Simulation summary

| Formula | Case | Method | Remark | Result |
|---|---|---|---|---|
| SiMe3(NMe2) adsorbed on bare tetragonal SrTiO3(001), TiO2-ended | molecular adsorption, coverage 0.83 nm⁻² | RPBE-D3//r2SCAN+rVV10 | not checked against measurements; the real surface's reconstruction is left out; at best metastable, as a reacted form is lower in r2SCAN+rVV10 | ΔE_ads (negative means binding) -1.66 eV |
| Si₃H₈ on Ni/Si-terminated NiSi(111) with 0.6 iPr-dad nm⁻² preadsorbed | 1.54 nm² cell, iPr-dad: 1,4-diisopropyl-1,4-diazabutadiene | optB88-vdW//rev-vdW-DF2 | the same calculation in rev-vdW-DF2 missed its lab check on clean surfaces; an adsorbed state may be short-lived | binding energy to the surface (negative if bound) -0.79 eV |
| SiH2Cl2 adsorbed on Si-terminated TaSi2(10-12) precovered with 6.5 I per nm² | 1.53 nm² cell | RPBE//rev-vdW-DF2 | the same calculation in rev-vdW-DF2 missed its lab check on clean surfaces; the surface itself rearranges; an adsorbed state may be short-lived; it may split as it lands; the search may have missed a lower arrangement of the layer | binding energy to the surface (negative if bound) 0.11 eV |
| SiMe3(NMe2) adsorbed on fluorinated anatase TiO2(001), with 4.7 terminal F per nm² | molecular adsorption, coverage 0.78 nm⁻² | RPBE-D3//r2SCAN+rVV10 | not checked against measurements; the real surface's reconstruction is left out | ΔE_ads (negative means binding) -1.10 eV |
| MoCl₄ adsorbed on the Mo(321) surface precovered with 16.2 × 10^14 B atoms/cm² | supercell area of 1.11 nm² | r2SCAN+rVV10//rev-vdW-DF2 | the same calculation in rev-vdW-DF2 missed its lab check on clean surfaces; a pose with a barely broken bond is lower; an adsorbed state may be short-lived; it may split as it lands; the search may have missed a lower arrangement of the layer | binding energy to the surface (negative if bound) -3.32 eV; adsorption energy difference from the bare surface (positive if weaker) 2.89 eV |
| TiCpCl3 adsorbed on Al-terminated Al3Ti(110) precovered with 17.1 Al per nm² | supercell area of 1.4 nm² | RPBE//rev-vdW-DF2 | the same calculation in rev-vdW-DF2 missed its lab check on clean surfaces | binding energy to the surface (negative if bound) 0.05 eV; adsorption energy difference from the bare surface (positive if weaker) 0.15 eV |
| NF3 adsorbed on bare monoclinic HfO2(001) | coverage 0.95 per nm², intact | ωB97M-V//r2SCAN+rVV10 | not checked against measurements; the surface is metastable, as it has a lower form; at best metastable, as a reacted form is lower in r2SCAN+rVV10 | ΔE_ads (negative means binding) -0.38 eV |
| CHF3 adsorbed on GaN(0001), with NH2 on three in four of the top Ga atoms and NH3 on the rest | coverage 0.95 per nm², intact | RPBE-D3//r2SCAN+rVV10 | not checked against measurements; the slab has an unscreened polarization field | ΔE_ads (negative means binding) -0.21 eV |
| CF2 adsorbed on hydroxylated MgO(111), with 13.1 bridging OH per nm² | coverage 1.09 per nm², intact | HSE06-D3//r2SCAN+rVV10 | not checked against measurements; at best metastable, as a reacted form is lower in r2SCAN+rVV10 | ΔE_ads (negative means binding) -0.77 eV |
| EtOH adsorbed on GaAs(110), with one OH on each top Ga and one H on each top As | molecular adsorption, coverage 0.74 nm⁻² | rev-vdW-DF2//r2SCAN+rVV10 | not checked against measurements; the surface is metastable, as it has a lower form | ΔE_ads (negative means binding) -0.79 eV |
| Rh(111) precovered with 11.4 Al/nm² and bearing adsorbed Rh(C₂H₄)₂(acac) | 1.57 nm² cell, acac: acetylacetonate | optB88-vdW//rev-vdW-DF2 | the same calculation in rev-vdW-DF2 missed its lab check on clean surfaces; the surface itself rearranges; it may split as it lands; the layer has a lower arrangement that the search missed; the search may have missed a lower arrangement of the layer | binding energy to the surface (negative if bound) -4.82 eV |
| N₂ adsorbed on the Ru(0001) surface precovered with 2.9 × 10^14 CH₂CHCH₂/cm² | supercell area of 1.02 nm² | rev-vdW-DF2 | this method missed its lab check on clean surfaces | binding energy to the surface (negative if bound) -0.77 eV; adsorption energy difference from the bare surface (positive if weaker) -0.03 eV |
| RuO₄ adsorbed on Si(100)-(2×1) with one NH₂ and one H per dimer, all NH₂ on the same side of the row | molecular adsorption, coverage 0.85 nm⁻² | HSE06-D3//r2SCAN+rVV10 | not checked against measurements; the gap nearly closes, so it's sensitive to the cell and method; at best metastable, as a reacted form is lower in r2SCAN+rVV10; a bond of the surface opens | ΔE_ads (negative means binding) -3.58 eV |
| SiH2Cl2 adsorbed on Si-terminated CoSi2(111) precovered with 2.7 Me-amd per nm² | 1.49 nm² cell, Me-amd: N,N'-dimethylacetamidinate | RPBE//rev-vdW-DF2 | the same calculation in rev-vdW-DF2 missed its lab check on clean surfaces; the layer has a lower arrangement that the search missed | binding energy to the surface (negative if bound) 0.37 eV |
| iPrOH adsorbed on bare β-Si3N4(0001) | coverage 0.67 per nm², intact | r2SCAN+rVV10 | not checked against measurements; the surface is metastable, as it has a lower form; at best metastable, as a reacted form is lower in r2SCAN+rVV10 | ΔE_ads (negative means binding) -0.82 eV |
| acetic acid adsorbed on bare zinc-blende ZnS(110) | molecular adsorption, coverage 0.82 nm⁻² | RPBE-D3//r2SCAN+rVV10 | the same calculation in r2SCAN+rVV10 missed its lab check | ΔE_ads (negative means binding) -0.75 eV |
| dicobalt hexacarbonyl tert-butylacetylene adsorbed on hydroxylated β-Ga2O3(010), with 5.8 terminal OH and 5.8 bridging OH per nm² | molecular adsorption, coverage 0.73 nm⁻² | RPBE-D3//r2SCAN+rVV10 | not checked against measurements | ΔE_ads (negative means binding) -0.80 eV |
| TaCl₅ on hydroxyl-covered wurtzite ZnO (10-10) with μ1-OH, bridging OH and H₂O densities of 3.0, 3.0 and 3.0 nm⁻², respectively | molecular adsorption, coverage 0.75 nm⁻² | r2SCAN+rVV10 | not checked against measurements; a bond of the surface opens | ΔE_ads (negative means binding) -2.58 eV |
| Ta(NMe2)5 adsorbed on bare θ-TaN(0001), ending in Ta | molecular adsorption, coverage 1.12 nm⁻² | r2SCAN+rVV10 | this method missed its lab check; the surface is metastable, as it has a lower form; at best metastable, as a reacted form is lower in r2SCAN+rVV10 | ΔE_ads (negative means binding) -2.53 eV |
| CH3CH(CH3)NCHCH3 adsorbed on Al/Cu-terminated θ-CuAl2(101) | - | optB88-vdW//rev-vdW-DF2 | the same calculation in rev-vdW-DF2 missed its lab check | binding energy to the surface (negative if bound) -1.41 eV; ΔEf (vs. CH₄(g), NH₃(g), H₂(g)) 3.07 eV |
| acetylacetone (enol) adsorbed on Pt(111), with a quarter layer of O in fcc hollows (2×2) | molecular adsorption, coverage 0.94 nm⁻² | rev-vdW-DF2 | not checked against measurements; a bond of the surface opens | ΔE_ads (negative means binding) -1.22 eV |
| pyridine adsorbed on α-quartz SiO2(10-10) with 7.6 vicinal silanols per nm² | molecular adsorption, coverage 0.76 nm⁻² | HSE06-D3//r2SCAN+rVV10 | the same calculation in r2SCAN+rVV10 missed its lab check | ΔE_ads (negative means binding) -0.84 eV |
| Hacac adsorbed on Al/Cu-terminated η2-CuAl(001) (axes b < c < a) | Hacac: acetylacetone (enol) | rev-vdW-DF2 | this method missed its lab check | binding energy to the surface (negative if bound) -2.40 eV; ΔEf (vs. CH₄(g), H₂O(g), H₂(g)) 2.90 eV |
| atomic F adsorbed on Si-terminated NbSi2(10-12) precovered with 5.2 Cl per nm² | 1.53 nm² cell | RPBE//rev-vdW-DF2 | the same calculation in rev-vdW-DF2 missed its lab check on clean surfaces | binding energy to the surface (negative if bound) -4.87 eV; adsorption energy difference from the bare surface (positive if weaker) -0.23 eV |
| Si₂Cl₆ adsorbate on the Si termination of NiSi₂(111) with an existing CH₂CHCH₂ adlayer (5.2 CH₂CHCH₂ nm⁻²) | supercell area of 1.15 nm² | optB88-vdW//rev-vdW-DF2 | the same calculation in rev-vdW-DF2 missed its lab check on clean surfaces; the surface itself rearranges; the layer has a lower arrangement that the search missed; the search may have missed a lower arrangement of the layer | binding energy to the surface (negative if bound) -0.89 eV; adsorption energy difference from the bare surface (positive if weaker) -0.23 eV |
| HCOOH adsorbed on the Ir(211) surface precovered with 9.1 × 10^14 CO/cm² | supercell area of 1.09 nm² | RPBE//rev-vdW-DF2 | the same calculation in rev-vdW-DF2 missed its lab check on clean surfaces | binding energy to the surface (negative if bound) 0.51 eV; adsorption energy difference from the bare surface (positive if weaker) 0.99 eV |
| SiH₄ adsorbed on Si-terminated IrSi(011) (axes b < a < c) precovered with 5.1 F per nm² | supercell area of 1.57 nm² | rev-vdW-DF2 | this method missed its lab check on clean surfaces; an adsorbed state may be short-lived; it may split as it lands | binding energy to the surface (negative if bound) -0.55 eV |
| O2 adsorbed on bare ZrN(100) | coverage 0.73 per nm², intact | rev-vdW-DF2 | the same calculation in r2SCAN+rVV10 missed its lab check | ΔE_ads (negative means binding) -3.84 eV |
| SiH₂I₂ on bare hex-La₂O₃(0001) | molecular adsorption, coverage 0.83 nm⁻² | r2SCAN+rVV10 in VASP | not checked against measurements; at best metastable, as a reacted form is lower in r2SCAN+rVV10 | ΔE_ads (negative means binding) -1.42 eV |
| dicobalt hexacarbonyl tert-butylacetylene adsorbed on Si0.5Ge0.5(100), with OH on each dimer's Si and H on its Ge, on alternate sides of the row | coverage 0.41 per nm², intact | r2SCAN+rVV10 | not checked against measurements; one random arrangement of the alloy | ΔE_ads (negative means binding) -0.83 eV |
| SiH(NMe2)3 adsorbed on fluorinated bixbyite In2O3(111), with 3.4 bridging F per nm² | molecular adsorption, coverage 0.56 nm⁻² | r2SCAN+rVV10 | not checked against measurements; at best metastable, as a reacted form is lower in r2SCAN+rVV10; a bond of the surface opens | ΔE_ads (negative means binding) -1.90 eV |
| SiMe4 adsorbed on bare bixbyite Y2O3(111) | molecular adsorption, coverage 0.52 nm⁻² | RPBE-D3//r2SCAN+rVV10 | not checked against measurements | ΔE_ads (negative means binding) -0.76 eV |